DFT results

## MgSiN2 [P3m1]
RPBE results
atomic volume: 11.4 Å³/atom

## Nb1 O8 Ta1 Ti1 V1 [Pm]
MACE-MPA-0 (machine-learned potential) results
atomic volume: 11.7 Å³/atom